Simulation summary

RbNa2H3 (Immm, #71) by LDA (remark: doubtful) => electron effective mass 0.60 m_0
BaCdO2 (P3121, #152) by PBEsol => electron effective mass 0.41 m_0
ordered Cd0.75Zn0.25Te0.25S0.75 (Pmm2, #25) by rSCAN => electron effective mass 0.13 m_0
InGaAlN3 (P3m1) by r2SCAN => electron effective mass 0.16 m_0
CdB2SiO6 (R-3) by HSE06 => electron effective mass 0.57 m_0
AlInGa4P2As4 (C222) by PBEsol => electron effective mass 0.06 m_0
NaPbIrH6 (F-43m) by LDA => electron effective mass 0.46 m_0
K4Sr4AsPBi2 (I4mm) by optB88-vdW => electron effective mass 0.19 m_0